First-principles data

Within DFT (r2SCAN), the (310) surface of A15 Mo3Si (Pm-3n) is found to have a specific surface energy of 2.95 J/m².
Mg4ZnCl10 (R-3m, rhombohedral) was studied in r2SCAN+rVV10, where its calculated VBM–CBM gap equals 5.30 eV.
hafnium oxide sulfate (C2/c, monoclinic) was studied in hybrid DFT (HSE06), where its calculated VBM–CBM gap equals 5.67 eV.
ErNiGe3 (Cmmm, orthorhombic) was studied in DFT (r2SCAN), where its V/N equals 17.6 Å3/atom.
Within DFT (PBE), H in Sc-doped Al (10000 ppm Sc, 150 °C) is found to have a hopping barrier of 0.152 eV and a trap binding energy of 0.223 eV.
Y2Fe2Br (P-6m2, hexagonal) was studied in DFT (PBE), where its maximum local moment m_max equals 1.15 μB, its saturation magnetization equals 0.21 T, its abs((N_↑ − N_↓)/(N_↑ + N_↓)) at E_F equals 24 % and its energy advantage of parallel spin alignment over the best alternative arrangement equals 1 meV per magnetic atom.
a half-Heusler yttrium palladium bismuthide(100) slab (another cut) was studied in DFT (r2SCAN), where its specific surface energy equals 1.08 J/m².
a RhPtGe(111) slab (Pnma, orthorhombic) was studied in DFT (r2SCAN), where its vacuum work function equals 5.02 eV.
Within DFT (r2SCAN), Pa2NiGa4Te2 (I4/mmm, tetragonal) is found to have a ΔE_f of -0.63 eV per atom.
Ra3La4O9 (R3, rhombohedral) was studied in DFT (r2SCAN), where its net magnetization equals 0.00 μB/atom.
a K2Pd3Ge(10-11) slab (R-3m, rhombohedral) (another cut) was studied in DFT (r2SCAN), where its specific surface energy equals 0.51 J/m².
RbScO2 (P63/mmc, hexagonal) was studied in DD-r2SCANH with spin-orbit coupling, where its DD-r2SCANH minimum direct gap minus fundamental gap equals 0.50 eV.